Computed values

zinc-blende GaP [F-43m], Se migration by the vacancy mechanism, path: the lowest for long-range travel, on P's site, paired with a vacancy of P, charge -2 | HSE06 (remark: a rival form or path lies close; not checked against measurements) | lowest principal value of the migration dipole tensor, P<sub>saddle</sub> − ⟨P<sub>ground</sub>⟩ with the ground state averaged over its orientations (positive when it dilates the lattice): -21.5 eV | intermediate principal value of the saddle-point elastic dipole tensor relative to the orientation-averaged ground state (positive = expansive): 7.8 eV | largest eigenvalue of ΔP<sub>ij</sub> = P<sub>ij</sub>(saddle) − ⟨P<sub>ij</sub>(ground state)⟩ averaged over orientations (positive for lattice expansion): 8.9 eV
cubic Ni [Fm-3m], freestanding 1.73 nm thick membrane with (100) surface orientation, made, 10 atomic layers, 300 K, current along [001] | PBEsol (remark: not checked against measurements; a lower magnetic state may have been missed) | Sharvin conductance per width G<sub>Sh</sub>/W at a Fermi-level offset of -0.2 eV: 34.9 G₀/nm | Sharvin conductance per width G<sub>Sh</sub>/W at a Fermi-level offset of -0.1 eV: 35.5 G₀/nm | Sharvin conductance per width G<sub>Sh</sub>/W at a Fermi-level offset of +0.1 eV: 35.4 G₀/nm | Sharvin conductance per width G<sub>Sh</sub>/W at a Fermi-level offset of +0.2 eV: 29.3 G₀/nm
rutile TiO2 [P42/mnm], Os on Ti's site, charge +1, spin 3/2, about D2h symmetry, nucleus: Ti with 6 O at 1.89 to 2.01 Å, 3.02 Å from the atom with the most spin, mean of 2 alike | PBEsol on HSE06 geometries (remark: not checked against measurements) | e²qQ/h of ⁴⁷Ti: -12.8 MHz
α-cristobalite SiO2(101) with 4.9 single silanols per nm², band of the torsion of OH bonded to Si (one mode per cell) at the reacting site before the step Hf-O-H* + SiMe3(NMe2) → Hf-O-SiMe3* + HNMe2 (earlier: HfCl4 binds at O-H and loses Cl as HCl, then H2O replaces the grafted group's Cl with OH, releasing HCl (three times)), 1.6 nm² cell | rev-vdW-DF2 (remark: such values missed their lab check in r2SCAN+rVV10) | harm. freq.: 799 cm-1
m-HfO<sub>2</sub>, defect pair of a scandium-for-hafnium substitution and a niobium-for-hafnium substitution (Sc<sub>Hf</sub>–Nb<sub>Hf</sub>), charge -1, spin 1/2, about C1 symmetry, nucleus: Hf with 7 O at 2.05 to 2.25 Å, 3.4 Å from the atom with the most spin | DD-PBE0 on HSE06 geometries | net unpaired spin inside the atomic Voronoi polyhedron: 0.006 electrons
cubic AlAs [F-43m], under a constant hydrostatic pressure of 8 GPa, in tension along [100], other stresses relaxed, stress and strain counted from the hydrostatic state | RPBE | σ<sub>true</sub> at 15% tensile strain: 14.5 GPa | σ<sub>true</sub> at 17.5% tensile strain: 17.3 GPa | σ<sub>true</sub> at 20% tensile strain: 19.9 GPa
zinc-blende GaAs [F-43m], Mo on Ga's site, charge -1, atom: Ga with 4 As at 2.45 to 2.46 Å, 4.0 Å from the defect | r2SCAN | Ga Bader charge q (ground state): 0.64 e | change in Ga Bader charge relative to the perfect crystal: -0.03 e
solid Cr(C16H22Si2) (C16H22Si2 has SMILES C[Si](C)(c1ccccc1)[Si](C)(C)c1ccccc1), molecular crystal, space group Pnma, 4 formula units per primitive cell | r²SCAN-D4//rev-vdW-DF2 (remark: the same calculation in rev-vdW-DF2 missed its lab check on differences between like compounds) | sublimation energy excluding zero-point and thermal contributions: 112.0 kJ mol⁻¹ | enthalpy change on sublimation at 298 K: 107.1 kJ mol⁻¹ | dispersion component (D4) of the static energy of sublimation: 75.5 kJ mol⁻¹
the reaction CH2CH(CH2)N* → CH2CHCH2* + N* on Al-terminated NiAl(100) | harmonic transition-state theory on rev-vdW-DF2 (remark: this method missed its lab check on barriers) | log10 of the forward rate constant in s⁻¹ at 200 °C: 2.0 | log10 of the forward rate constant in s⁻¹ at 300 °C: 4.1 | log10 of the forward rate constant in s⁻¹ at 400 °C: 5.5 | log10(k<sub>rev</sub>/s⁻¹) at 300 °C, per site at unit coverages: 0.3
Hf<sub>0.5</sub>Zr<sub>0.5</sub>O<sub>2</sub> on Si(001) with an interfacial SiO<sub>2</sub> layer, Hf atom (bonded to 5 O at 1.89 to 2.17 Å; 2.9 Å from the defect's centre; 2.8 Å into the amorphous Hf0.5Zr0.5O2 from the SiO2/Hf0.5Zr0.5O2 interface nearest the channel's lower face) at interstitial H (charge +1; 4.9 Å into the amorphous Hf0.5Zr0.5O2 from the SiO2/Hf0.5Zr0.5O2 interface nearest the channel's upper face) in a stack | HSE06 (remark: one small model of the interface) | IAO partial charge on Hf in the ground state: 1.58 e
amorphous indium-gallium oxide (1:5 In:Ga), O atom (bonded to 3 Ga; 2.13 Å from the defect) at an O vacancy with two H 4.0 and 5.8 Å away (charge +2; as one H on metal and a hydroxyl; the missing O was bonded to 3 Ga; the metals nearest to the vacant site are Ga at 2.1 Å, Ga at 2.2 Å, Ga at 2.6 Å, Ga at 2.8 Å and Ga at 3.0 Å) | r2SCAN (remark: such values missed their lab check; a learned potential made the glass; includes a lasting rearrangement of the glass) | ¹⁷O quadrupolar coupling constant C_Q: 3.80 MHz | EFG asymmetry parameter η: 0.83
gaseous Hf(C12H24N3)2Cl2 (C12H24N3 has SMILES CC(C)N=C([N-]C(C)C)N1CCCCC1), from the crystal with space group P-1, 2 formula units per primitive cell, hypothetical packing copied from the Ti analogue | rev-vdW-DF2 | dipole moment μ: 8.23 D | d<sub>avg</sub>(Hf–Cl): 2.409 Å | d<sub>avg</sub>(Hf–N): 2.207 Å